First-principles data

low-density amorphous InGaZnO4 (5.24 g/cm³), metal with a share of the trapped electrons at interstitial H (charge -1; with two electrons trapped on metals); LAK on r2SCAN geometries (remark: such values missed their lab check; a learned potential made the glass; most sites include a lasting rearrangement of the glass; most sites are probably less stable than at charge +1); size of the quadrupole coupling C_Q of ⁷¹Ga (mean over 10 sites where that is Ga) 22.8 MHz; size of the quadrupole coupling C_Q of ⁷¹Ga (lowest of 10 sites where that is Ga) 12.5 MHz; size of the quadrupole coupling C_Q of ⁷¹Ga (highest of 10 sites where that is Ga) 35.7 MHz; scatter (1σ) of the size of the quadrupole coupling C_Q of ⁷¹Ga (over 10 sites where that is Ga) 8.7 MHz
amorphous form of Ga2O3, metal with a share of the trapped electrons at interstitial H (charge -1; with two electrons trapped on metals); r2SCAN (remark: such values missed their lab check; a learned potential made the glass; most sites include a lasting rearrangement of the glass; most sites are probably less stable than at charge +1); size of the quadrupole coupling C_Q of ⁷¹Ga (mean over 29 sites where that is Ga) 26.4 MHz; size of the quadrupole coupling C_Q of ⁷¹Ga (lowest of 29 sites where that is Ga) 12.0 MHz; size of the quadrupole coupling C_Q of ⁷¹Ga (highest of 29 sites where that is Ga) 46.9 MHz; scatter (1σ) of the size of the quadrupole coupling C_Q of ⁷¹Ga (over 29 sites where that is Ga) 7.7 MHz; size of the quadrupole coupling C_Q of ⁷¹Ga (mean over the 20 sites where it's bonded to 3 O) 27.0 MHz; size of the quadrupole coupling C_Q of ⁷¹Ga (mean over the 8 sites where it's bonded to 4 O) 22.4 MHz
amorphous indium gallium oxide with an atomic In:Ga ratio of 1:1, metal atom (of those within 4 Å) whose 1s level changes most at interstitial H (charge +1); r2SCAN (remark: such values missed their lab check; a learned potential made the glass; some sites include a lasting rearrangement of the glass); size of the quadrupole coupling C_Q of ⁷¹Ga (mean over 6 sites where that is Ga) 16.8 MHz; size of the quadrupole coupling C_Q of ⁷¹Ga (lowest of 6 sites where that is Ga) 7.1 MHz; size of the quadrupole coupling C_Q of ⁷¹Ga (highest of 6 sites where that is Ga) 29.8 MHz; scatter (1σ) of the size of the quadrupole coupling C_Q of ⁷¹Ga (over 6 sites where that is Ga) 8.8 MHz
amorphous indium gallium zinc oxide with an atomic ratio of In:Ga:Zn = 3:1:2, nearest metal to an H on metal at interstitial H (charge -1); HSE06 on r2SCAN geometries (remark: such values missed their lab check; a learned potential made the glass; some sites aren't minima in HSE06; some sites include a lasting rearrangement of the glass; most sites probably have a lower form); size of the quadrupole coupling C_Q of ⁷¹Ga (mean over 4 sites where that is Ga) 19.5 MHz; size of the quadrupole coupling C_Q of ⁷¹Ga (lowest of 4 sites where that is Ga) 8.0 MHz; size of the quadrupole coupling C_Q of ⁷¹Ga (highest of 4 sites where that is Ga) 28.7 MHz; scatter (1σ) of the size of the quadrupole coupling C_Q of ⁷¹Ga (over 4 sites where that is Ga) 8.6 MHz
amorphous gallium zinc oxide with an atomic Ga:Zn ratio of 5:1, metal with a share of the trapped electrons at an O vacancy (charge 0); LAK on r2SCAN geometries (remark: such values missed their lab check; a learned potential made the glass); size of the quadrupole coupling C_Q of ⁷¹Ga (mean over 14 sites where that is Ga) 23.9 MHz; size of the quadrupole coupling C_Q of ⁷¹Ga (lowest of 14 sites where that is Ga) 12.1 MHz; size of the quadrupole coupling C_Q of ⁷¹Ga (highest of 14 sites where that is Ga) 33.8 MHz; scatter (1σ) of the size of the quadrupole coupling C_Q of ⁷¹Ga (over 14 sites where that is Ga) 6.7 MHz; size of the quadrupole coupling C_Q of ⁷¹Ga (mean over the 11 sites where it's bonded to 3 O) 24.2 MHz; size of the quadrupole coupling C_Q of ⁷¹Ga (mean over the 3 sites where it's bonded to 4 O) 22.6 MHz
amorphous indium gallium oxide with an atomic In:Ga ratio of 3:1, metal with a share of the trapped electrons at an O vacancy holding one H (charge -1; with two electrons trapped on metals); HSE06 on r2SCAN geometries (remark: such values missed their lab check; a learned potential made the glass; most sites may ionize in a larger cell; most sites are probably less stable than at charge +1); size of the quadrupole coupling C_Q of ⁷¹Ga (mean over 6 sites where that is Ga) 26.2 MHz; size of the quadrupole coupling C_Q of ⁷¹Ga (lowest of 6 sites where that is Ga) 15.8 MHz; size of the quadrupole coupling C_Q of ⁷¹Ga (highest of 6 sites where that is Ga) 36.4 MHz; scatter (1σ) of the size of the quadrupole coupling C_Q of ⁷¹Ga (over 6 sites where that is Ga) 7.5 MHz
amorphous indium gallium zinc oxide with an atomic ratio of In:Ga:Zn = 2:3:1, metal with a share of the trapped electrons at interstitial H (charge -1; with two electrons trapped on metals); HSE06 on r2SCAN geometries (remark: such values missed their lab check; a learned potential made the glass; some sites may ionize in a larger cell; some sites include a lasting rearrangement of the glass; most sites are probably less stable than at charge +1); size of the quadrupole coupling C_Q of ⁷¹Ga (mean over 7 sites where that is Ga) 23.3 MHz; size of the quadrupole coupling C_Q of ⁷¹Ga (lowest of 7 sites where that is Ga) 14.2 MHz; size of the quadrupole coupling C_Q of ⁷¹Ga (highest of 7 sites where that is Ga) 39.2 MHz; scatter (1σ) of the size of the quadrupole coupling C_Q of ⁷¹Ga (over 7 sites where that is Ga) 8.9 MHz